{"formula": "Sc2Ni3Zn", "sg": "P63/mmc", "xc": "optB88-vdW", "remark": "doubtful: it includes the strain energy of another functional's geometry", "formation enthalpy [eV atom⁻¹]": -0.55}
{"formula": "Ga2Co2Y", "sg": "No. 139", "case": "(100) surface plane, film 4.0 angstroms in thickness", "xc": "PBEsol", "average nearest-neighbor distance [Å]": 2.388, "vertical distance between the film's topmost and bottommost nuclei [Å]": 2.956, "minimum interatomic distance [Å]": 2.294}
{"formula": "wolframite-type TaScO4", "case": "Ga_Ta, site fraction 1/4", "xc": "r²SCAN+D3(BJ)", "substitution energy E_sub [eV]": 8.76}
{"formula": "NiPt3Fe2", "sg": "No. 123", "case": "(110) surface plane, film 5.7 angstroms in thickness", "xc": "HSE06", "remark": "doubtful: the run may have ended in a false, metastable or unconverged electronic or spin state", "electronic DOS in a window of about ±0.2 eV centered on the Fermi energy [states/eV per atom]": 0.243, "spin polarisation of the electronic states near the Fermi level [%]": -16.74, "maximum atom-resolved spin moment [Bohr magnetons]": 3.575}
{"formula": "HfSiC2", "sg": "No. 26", "xc": "OFR2", "remark": "doubtful", "direction-averaged hole mass m_h (harmonic mean) [m_0]": 0.448}
{"formula": "Cu2Co6Nb3Ta", "sg": "No. 8", "case": "Cu_Nb^{0} (next to 10 Co, 2 Cu, 3 Nb and 1 Ta), supercell size: 36 atoms", "xc": "HSE06", "electronic DOS in a window of about ±0.4 eV centered on the Fermi energy [states/eV per atom]": 0.663}
{"formula": "Ti2SiAsTe2", "sg": "P-4m2", "xc": "rVV10", "electronic DOS in a window of about ±0.2 eV centered on the Fermi energy [states/eV per atom]": 0.378, "polycrystalline shear modulus in the Voigt-Reuss-Hill approximation [GPa]": 30.32, "Young's modulus (Voigt–Reuss–Hill average) [GPa]": 75.53, "elastic stiffness coefficient c11 [GPa]": 150.4, "elastic stiffness coefficient c12 [GPa]": 44.11, "elastic stiffness coefficient c13 [GPa]": 20.95}
{"formula": "KSO4", "sg": "P-1", "case": "neutral O interstitial, 24-atom cell, from the pure elements", "xc": "r2SCAN", "formation enthalpy [eV]": 0.94}
{"formula": "LiI", "sg": "No. 225", "case": "(110) surface plane, film 8.4 angstroms in thickness", "xc": "PBEsol", "electron affinity [eV]": 2.13, "expt.": "LiI (Fm-3m): electron affinity = 1.4 eV"}
{"formula": "Mg6CrS8", "sg": "Fm-3m", "case": "neutral O interstitial, 30-atom cell, from the pure elements", "xc": "HSE06", "remark": "doubtful: it includes the strain energy of another functional's geometry", "formation enthalpy [eV]": -0.94}
{"formula": "SnSc4C2Sb", "sg": "No. 187", "case": "V_Sc^{0} (site 1 of 2), supercell size: 32 atoms", "xc": "LDA", "electronic DOS in a window of about ±0.4 eV centered on the Fermi energy [states/eV per atom]": 0.378}
{"formula": "Sn2AgAu3", "sg": "No. 63", "case": "(010) surface plane, film 7.6 angstroms in thickness", "xc": "PBEsol", "electronic DOS in a window of about ±0.2 eV centered on the Fermi energy [states/eV per atom]": 0.401}